First-principles data

Calculations on RbTl2BrF2 (space group P21/m) with r2SCAN+rVV10 shifted to the HSE06 gap yield a refractive index n (λ → ∞) of 1.96, an optical permittivity ε$_{opt}$ of 3.83, a n at 589 nm of 2.04, an optical birefringence (λ → ∞) of 0.095, a birefringence value (Δn) at λ = 589 nm of 0.116 and an Abbe number of 16.
Calculations on HfNi2Sn2 (space group P4/nmm) with r2SCAN yield a theoretical VBM–CBM gap of 0.0 eV.
Calculations on triclinic VPS$_4$ (space group #2) with r2SCAN+rVV10 yield a hole DOS mass m$_{dh}$ of 7.0 mₑ, a 300 K effective density of valence-band states N$_V$ of 4.6e+20 cm⁻³ and a separation of the two highest valence bands in the VBM spin channel of 0.07 eV.
With r2SCAN, we obtain for hexagonal LaY$_2$Cu$_6$ (space group #191) a bulk resistivity times mean free path along the axis where the product is largest of 13.1 ×10⁻¹⁶ Ω m².
Calculations on orthorhombic Ca$_2$NiIrSn$_4$ (space group #38) with r2SCAN yield a V$_{zz}$ at the Ni nucleus of 2.54 ×10²¹ V/m², an asymmetry parameter of the electric field gradient at Ni of 0.16, a Ni NQCC (absolute value) of 9.95 MHz and a highest Ni NQR frequency of 5.00 MHz.
With r2SCAN, we obtain for hexagonal CaHg$_2$ (space group #191) a bulk resistivity times mean free path along the axis where the product is largest of 17.2 ×10⁻¹⁶ Ω m².
With r2SCAN, we obtain for tetragonal YRu$_4$P$_2$ (space group #136) an ε′(633 nm) of 1.0 and an imaginary permittivity ε″ at 633 nm of 36.
With r2SCAN+rVV10, we obtain for the 151Eu Mössbauer effect in rhombohedral Ca$_3$EuBr$_8$ (space group #166) a Eu IS vs. EuF$_3$ of -13.0 mm/s, a quadrupole coupling eQV_zz at the Eu site of 1.61 mm/s, a V$_{zz}$ at the Eu nucleus of 1.28 ×10²¹ V/m² and an asymmetry parameter of the electric field gradient at Eu of 0.00.
Calculations on trigonal TlNi$_2$S$_3$ (space group #164) with r2SCAN shifted to the HSE06 gap yield a theoretical absorption onset relative to the band gap of 0.02 eV, a photon energy at which the direct absorption coefficient reaches 10 μm⁻¹ of 1.40 eV, an α$_{dir}$(589 nm) of 53 per μm and a theoretical maximum power conversion efficiency of a 0.5 μm thick solar cell from direct absorption of 30.5 %.
With r2SCAN, we obtain for orthorhombic YNiPb (space group #62) an interband contribution to ε$_2$ at 3 eV of 13 and an interband contribution to ε$_2$ at 5 eV of 9.0.
Calculations on ZnIn2Te2Se2 (space group P1) with GW (G0W0 from r2SCAN) yield a theoretical VBM–CBM gap of 1.9 eV.
Calculations on triclinic C$_{10}$H$_{10}$BrNO$_3$S (space group #2) with HSE06 yield a theoretical direct band gap of 3.34 eV and a theoretical E$_{gap}$ with SO coupling of 3.34 eV.